DFT results

Calculations on the N–vacancy pair ($\mathrm{N_{Si}}$–$\mathrm{V_{Si}}$) in c-Si (charge 0, spin 1/2, about Cs symmetry, nucleus: Si with 4 Si at 2.35 to 2.37 Å, 3.82 Å from the atom with the most spin, mean of 2 alike) with r2SCAN on HSE06 geometries (remark: the isotropic part lacks core polarization) yield a Fermi-contact hyperfine coupling a for silicon-29 of -31.9 MHz and an axial component b of the ²⁹Si hyperfine tensor (A∥ = a + 2b) of -4.68 MHz.